Simulation summary

[r2SCAN+rVV10] a shorted capacitor of polar (Pca21) Hf0.5Zr0.5O2 (001) between Zr-ended ZrB2(0001) electrodes, 8 cation planes thick, ordered alloy, AlB2-type ZrB2 strained to fit the film, abrupt single-domain model, polarization counted from cubic fluorite, at the interface that the polarization points away from (remark: not checked against measurements; the film became distorted at an interface): N_contacts/A for O(film)–Zr(electrode) = 22.7 per nm², d_min(O_film–Zr_electrode) = 2.21 Å, average O–Zr contact length (O in the film, Zr in the electrode) = 2.30 Å, N_contacts/A for Hf(film)–Zr(electrode) = 12.6 per nm², d_min(Hf_film–Zr_electrode) = 3.09 Å, average Hf–Zr contact length (Hf in the film, Zr in the electrode) = 3.56 Å